{"formula": "BN", "sg": "F-43m", "case": "Cu on B's site, net spin 1 μB at charge -1 and 0 μB at charge -2", "xc": "HISS", "remark": "such values missed their lab check", "vertical emission energy if radiative (electron capture at charge -1) [eV]": 1.97, "vertical photoionization energy (electron release from charge -2) [eV]": 2.91, "vertical emission energy if radiative (hole capture at charge -2) [eV]": 3.75, "vertical photoionization energy (hole release from charge -1) [eV]": 4.68}
{"formula": "hydroxylated α-Al2O3(0001) surface bearing 15.3 bridging OH per nm²", "case": "reaction O-H* + O-Al(OiPr)2* → (O)2Al(OiPr)* + iPrOH (later ligand exchange; following O-H* + Al(OiPr)3 → O-Al(OiPr)2* + iPrOH; the grafted Al is bonded to one O and two OH of the surface), calculated in a cell of 1.37 square nanometers", "xc": "r2SCAN+rVV10", "remark": "not checked against measurements", "reaction energy (to the separated products) [eV]": 0.75, "reaction energy (to the separated products, at the best site found) [eV]": 0.69, "reaction energy (to the adsorbed products, before desorption) [eV]": -0.16, "desorption energy of the gaseous product [eV]": 0.91}
{"formula": "zinc oxide (ZnO)", "case": "Va(Zn)–Va(O) center, total magnetic moment 1 μB for q = +1 and 0 μB for q = 0", "xc": "HISS", "remark": "such values missed their lab check", "relaxation energy (charge +1, from the geometry of charge 0) [eV]": 0.92, "Huang Rhys factor (charge +1, from the geometry of charge 0)": 30, "effective phonon energy (charge +1, along the +1/0 configuration coordinate) [meV]": 27, "relaxation energy (charge 0, from the geometry of charge +1) [eV]": 1.09, "Huang Rhys factor (charge 0, from the geometry of charge +1)": 30, "effective phonon energy (charge 0, along the +1/0 configuration coordinate) [meV]": 32}
{"formula": "Si0.5Ge0.5(100)-(2×1):Cl (one Cl per dimer atom)", "case": "etch step H(g) → H (on the site's neighbour Si), with the surface's Ge-Si parted (the first reaction of H• near the Ge-Si back bond of (*Si)2(*SiCl)GeCl), near the site: one Si that starts bonded to Si at 2.34, Ge at 2.39, Ge at 2.40 and Ge at 2.40 Å, 1.22 nm² cell", "xc": "r2SCAN+rVV10", "remark": "one random arrangement of the alloy; the saddle may be that of another motion", "change in the cell's outward dipole (at the transition state, from the surface before the step) [e Å]": -0.01, "Hirshfeld charge of the reacting Si atom (at the transition state) [e]": 0.00, "Hirshfeld charge of the reacting H atom (at the transition state) [e]": -0.03}
{"formula": "a rearranged form of bare β-Si3N4(0001), after adsorbing 6.0 HF per nm²", "case": "1.50 nm² cell", "xc": "r2SCAN+rVV10", "remark": "a rebuilt layer, which a real surface needn't reach", "shift of the vacuum level from the unmodified surface (against the potential deep in the slab) [eV]": -0.32}
{"formula": "monoclinic hafnium oxide", "case": "Nb(Hf)–In(Hf) center, net spin moment: 1 μB for charge -1, 2 μB for charge -2, metastable defect configuration for charge -1", "xc": "DFT-r2SCAN", "remark": "the pair isn't bound at some charges; the host also self-traps holes; such energies were too low in their lab check", "vertical emission energy if radiative (hole capture at charge -2) [eV]": 3.18}
{"formula": "4H-SiC(000-1)–H (one H per topmost C) after Br substitution at 9.2 sites per nm²", "case": "removal of one surface atom as SiBr4(g), simulation cell with a 0.98 nm² cross-section parallel to the surface", "xc": "RPBE//r2SCAN+rVV10", "remark": "not checked against measurements; a rebuilt layer, which a real surface needn't reach; an upper bound; its electronic state is in doubt; on the hexagonally stacked one of this polytype's two terraces", "removal energy (at the easiest site found, with any ligands taken from the surface) [eV]": 0.88}
{"formula": "indium antimonide (InSb)", "case": "Pb(In) center, chemical potentials referenced to the elemental phases", "xc": "rev-vdW-DF2 with HSE06 band edges", "remark": "an unsure finite-size correction; not checked against measurements", "formation energy with Fermi level in mid gap [eV]": 0.68, "most stable charge with Fermi level in mid gap [e]": 1}
{"formula": "Re_Hf substitutional defect in amorphous Hf41Si11N48", "case": "averaged over sites", "xc": "DFT-r2SCAN", "remark": "not checked against measurements; a learned potential made the glass; the electronic state varies in some hops; some hops don't start from their lowest state; some hops end in hardly any well; sites were chosen for an easy hop of the host's atom", "barrier to hop into a neighbouring Hf vacancy [eV]": 1.61, "activation energy of the vacancy hop relative to Hf's own (barrier difference less binding) [eV]": 0.29}
{"formula": "gaseous BCl3", "case": "name: boron trichloride", "xc": "G0W0@ωB97X-D3(BJ)//ωB97X-D3(BJ)", "binding energy of occupied level 1 (counted from the highest, with levels of like energy grouped) [eV]": 11.8, "binding energy of occupied level 2 (counted from the highest, with levels of like energy grouped) [eV]": 12.7, "binding energy of occupied level 3 (counted from the highest, with levels of like energy grouped) [eV]": 14.4, "binding energy of occupied level 4 (counted from the highest, with levels of like energy grouped) [eV]": 15.7, "binding energy of occupied level 5 (counted from the highest, with levels of like energy grouped) [eV]": 17.9}
{"formula": "non-crystalline In–Ga–Zn oxide with [In]:[Ga]:[Zn] = 2:3:1", "case": "O atom (bonded to 2 In and 2 Ga; 2.65 Å from the defect) at an O vacancy holding one H (charge +1; as H on metal; the missing O was bonded to 2 In and 2 Ga; nearest metals Ga at 1.9 Å, Ga at 2.4 Å, In at 2.4 Å, In at 2.8 Å and In at 3.4 Å)", "xc": "LAK on r2SCAN geometries", "remark": "such values missed their lab check; a learned potential made the glass", "quadrupole coupling C_Q of ¹⁷O [MHz]": -2.97}
{"formula": "GaN(10-10), clean surface", "case": "band of the torsion of CH3 bonded to Si (one mode per cell) at the reacting site after the step SiMe3(NMe2) → SiMe3* + NMe2*, cell covering 1.0 square nanometres", "xc": "rev-vdW-DF2", "remark": "not checked against measurements; the product may have lower forms", "infrared intensity (per cell, field normal to the surface) [km/mol]": 0.0}